Calculated properties

According to rev-vdW-DF2, the reaction CH3* → CH2* + H* on Mo(321) precovered with 7.2 CH3 per nm² (1.11 nm² cell) (remark: this method missed its lab check on clean surfaces' barriers; the search may have missed a lower arrangement of the layer) has a forward barrier Ea,fwd, referenced to the adsorbed reactant of 0.44 eV, a reverse barrier referenced to the products adsorbed separately of 0.96 eV and a TS energy shift, covered minus clean surface, gas-referenced of 0.21 eV.
According to RPBE//rev-vdW-DF2, the reaction Ni(iPr-dad)2* → Ni(CH3CH(CH3)NCHCHNC(CH3)CH3)(iPr-dad)* + H* on Al/Ni-terminated NiAl(110) precovered with 4.9 C2H5 per nm² (1.64 nm² cell, iPr-dad: 1,4-diisopropyl-1,4-diazabutadiene) (remark: the barrier may be too high, as the path starts above the reactants' lowest state; the reactant is unbound in this method, so this means little) has a forward barrier Ea,fwd, referenced to the adsorbed reactant of 2.67 eV.
At the r2SCAN+rVV10//rev-vdW-DF2 level, the decomposition of NH3* into NH2* and H* over Rh(211) with MeCp preadsorbed at 1.7 × 10¹⁴ cm⁻² (1.78 nm² cell) (remark: the same calculation in rev-vdW-DF2 missed its lab check on clean surfaces' barriers; the layer has a lower arrangement that the search missed; the slab's lower magnetic state isn't used) shows a forward barrier Ea,fwd, referenced to the adsorbed reactant of 0.92 eV and a reverse barrier referenced to the products adsorbed separately of 1.56 eV.
At the RPBE//rev-vdW-DF2 level, the reaction Ir(Me-amd)(CO)2* → Ir(CO)2* + Me-amd* on Ir(111) precovered with 6.2 CH3 per nm² (1.61 nm² cell, Me-amd: N,N'-dimethylacetamidinate) (remark: a lower path may have been missed; the saddle is mainly another motion than the bond's breaking; the reactant is unbound in this method, so this means little) shows a forward barrier Ea,fwd, referenced to the adsorbed reactant of 1.94 eV.
At the RPBE//rev-vdW-DF2 level, the reaction Ru(CH2CHCHCH2)(PhEt)* → Ru(PhEt)* + CH2CHCHCH2* on Ru(0001) precovered with 3.8 NH per nm² (1.59 nm² cell, PhEt: ethylbenzene) (remark: a bond is so stretched that an adsorbate may be little more than its pieces; the barrier may be far too high, as the path may not begin at the reactant's lowest pose; DFT didn't follow the whole path; the reactant is unbound in this method, so this means little) shows a forward barrier Ea,fwd, referenced to the adsorbed reactant of 1.03 eV.